Computed values

Al4As2O9 (Pbam, No. 55), free holes by HSE06 + SOC => Seebeck coefficient (1e+18 cm⁻³ doping, 900 K) 834 uV/K, Seebeck coefficient (1e+19 cm⁻³ doping, 900 K) 636 uV/K, Seebeck coefficient (1e+20 cm⁻³ doping, 900 K) 437 uV/K, Seebeck coefficient (1e+21 cm⁻³ doping, 900 K) 236 uV/K
Ge(PO4)F (Pnma), electrons by r²SCAN + SOC => Seebeck coefficient (1e+18 cm⁻³ doping, 900 K) -553 uV/K, Seebeck coefficient (1e+19 cm⁻³ doping, 900 K) -356 uV/K, Seebeck coefficient (1e+20 cm⁻³ doping, 900 K) -172 uV/K